We ran HSE06 on TaIr3Ga2 [P4/mmm] (at 5 GPa) and found that its atomic volume is 14.1 A^3/atom.
When ZrGe3O8 [No. 12] is calculated with rigid-ion Morse (force field), the atomic volume is 10.2 A^3/atom.
We ran SevenNet-0 (machine-learned potential) on Ag3SbO4 [No. 15] and found that its heat of formation is -0.60 eV per atom.
When V2CoGa [No. 71] (+1.12% shear strain between [001] and [010]) is calculated with vdW-DF2, the average DOS within approximately ±0.2 eV of the Fermi level is 1.099 states/eV per atom, the average vF is 2.331 10⁵ m/s, the strain energy per atom is 0.349 meV/atom and the shear stress is 0.775 GPa.
We ran HSE06+D3(BJ) on C4H7I2NS2 [Cc] (at 2.5 GPa) and found that its theoretical energy band gap is 3.34 eV.
When rhombohedral USrO4 is calculated with mBEEF, the atomic volume is 13.8 A^3/atom.
We ran r²SCAN on YRu [No. 194] and found that its bulk elastic modulus is 105 GPa.
When CuSbF6 [R-3] is calculated with MS0 (remark: doubtful: it includes the strain energy of another functional's geometry), the heat of formation is -1.96 eV per atom.
We ran HSE06 on VF3 (vanadium(III) fluoride) [No. 221] (spins up-up-down-down) (remark: doubtful: the run may have ended in a false, metastable or unconverged electronic or spin state) and found that its E − E(FM start) is -11.75 meV per V atom.
We ran PET-OMat-S (machine-learned potential) on La2CoGa8 [P4/mmm] (-2% uniaxial strain along [100]) and found that its atomic volume is 20.0 A^3/atom.
When MgZn5S5Se [No. 156] is calculated with HSE06, the theoretical smallest valence-to-conduction band gap at the same k-point is 2.812 eV.
When VAu2 [P6/mmm] is calculated with r²SCAN (remark: not the ground state; doubtful), the lowest zone-center optical phonon frequency (negative if imaginary) is 29.82 1/cm.
When Ga4AlN2P3 [No. 160] is calculated with PBEsol, the theoretical energy band gap is 0.00 eV.
When MgBeSnPbAs4 [No. 1] is calculated with PBEsol, the atomic volume is 25.2 A^3/atom.
We ran BEEF-vdW on Co3NiGe4 [No. 12] and found that its average DOS within approximately ±0.2 eV of the Fermi level is 0.519 states/eV per atom.
We ran LDA on CoAu3 [No. 221] (remark: not the ground state; doubtful) and found that its spin polarization near the Fermi level is -81.90 %.
We ran LDA on ordered CdSn0.5Ge0.5As2 [No. 121] (+4.5% shear strain between [110] and [001]) and found that its average DOS within approximately ±0.2 eV of the Fermi level is 0.124 states/eV per atom.
When Ta2SnS4Te2 [P3m1] is calculated with GAM, the average DOS within approximately ±0.2 eV of the Fermi level is 0.643 states/eV per atom.
When InSnO3 [No. 162] (-2.4% biaxial strain in the (0001) plane) is calculated with PET-OMat-S (machine-learned potential), the atomic volume is 17.4 A^3/atom.
When Sc4Bi2PSe [No. 123] is calculated with r²SCAN, the atomic volume is 23.5 A^3/atom.
We ran BEEF-vdW on FeZn2 [No. 139] (spins up-up-down) and found that its theoretical energy band gap is 0.00 eV.
When Ca4Hf3TiO11 [No. 6] is calculated with HSE06, the atomic volume is 13.3 A^3/atom.
When CaNiCoC2 [No. 119] is calculated with MS-PBEl, the heat of formation is 0.13 eV per atom.
When Pb3CdSSe3 [No. 44] (+2% uniaxial strain along [100]) is calculated with rVV10, the strain energy per atom is 1.994 meV/atom and the uniaxial normal stress (compression negative) is 1.133 GPa.
When TiRuSi [No. 62] (+2% uniaxial strain along [010]) is calculated with mBEEF (remark: doubtful: the average over energy may be far from the value at the Fermi level itself, and can even change the other way), the average DOS within approximately ±0.4 eV of the Fermi level is 0.421 states/eV per atom.
We ran MACE-MPA-0 (machine-learned potential) on V4GaGeC2 [P-6m2] and found that its lowest zone-center optical phonon frequency (negative if imaginary) is 92.12 1/cm.
We ran MS-PBEl on Ca2ScBiO6 [No. 225] and found that its heat of formation is -2.23 eV per atom.
We ran vdW-DF3-opt1 on TlGaSTe [No. 156] (+1% biaxial strain in the (0001) plane) and found that its atomic volume is 28.9 A^3/atom.
We ran HSE06 on ordered AlP0.8Sb0.2 [No. 160] (+1.5% uniaxial strain along [0001], other dimensions held) and found that its average nearest-neighbour interatomic distance is 2.411 Å, its shortest P nearest-neighbour distance is 2.385 Å and its largest P–ligand distance in the first coordination shell is 2.414 Å.
When CsBi4Te6 (cesium bismuth telluride) [No. 12] (+2% biaxial strain in the (100) plane, other dimensions held) is calculated with PBEsol, the hole effective mass (harmonic mean over directions) is 0.158 m₀, the strain energy per atom is 6.210 meV/atom and the mean in-plane stress (negative in compression) is 1.276 GPa.
When Ag2ZnSnSTe3 [No. 8] is calculated with PET-MAD-S 1.6+D3(BJ) (machine-learned potential), the Voigt–Reuss–Hill shear modulus is 15.44 GPa, the Young's modulus (Voigt–Reuss–Hill average) is 41.79 GPa, the ν (Hill average) is 0.353, the longitudinal sound velocity vl (polycrystalline) is 3.420 km/s, the polycrystalline shear wave velocity is 1.629 km/s and the Debye temperature from elastic constants is 177.4 K.
We ran PET-MAD-S 1.6+D3(BJ) (machine-learned potential) on ordered Cs1.5K0.5AgP [No. 6] and found that its heat of formation is -0.41 eV per atom.